Q: What does DFT (r2SCAN) give for Zr2TaN3 in Immm (on the lattice of Zr2VN3) (remark: without LO-TO splitting)?
A: The highest phonon wavenumber at q = 0 (without LO–TO splitting) is 549 cm⁻¹.

Task: estimate the DFT (r2SCAN) result for trigonal CsSnSb in P3m1, #156.
Answer: crystal density 4.943 g/cc, mean nearest-neighbour distance 3.238 Å, a 4.528 Å, c 7.065 Å and Cs-site bond length averaged over the 6 nearest neighbours 3.868 Å

Task: estimate the r2SCAN+SOC result for HfTaNb2C4 in Cmmm.
Answer: density of electronic states g(E) within roughly 0.2 eV on either side of the Fermi level 0.323 states/eV per atom

Task: estimate the PET-OMat-S (machine-learned potential) result for monoclinic Nb6Pt3Cu2Ni in C2/m, #12.
Answer: S-wave velocity of the polycrystalline material 2.579 km s⁻¹ and θ_D from elastic constants 343.0 K

Task: estimate the TASK result for monoclinic ordered BeZn0.5Cd0.5S2 in Pc, #7.
Answer: directionally averaged hole effective mass (harmonic mean) 0.622 m_0

Q: What does hybrid DFT (HSE06) give for tetragonal In6AlAs7 in I-4m2, #119?
A: The calculated band gap is 0.64 eV.

Task: estimate the DFT (r2SCAN) result for rhombohedral ordered In0.8Ga0.2As0.2P0.8 in R3m, #160.
Answer: average volume per atom 25.2 Å³/atom

Task: estimate the r2SCAN+rVV10 result for monoclinic RbTlIn2Cl4 in P2/m, #10.
Answer: average volume per atom 32.6 Å³/atom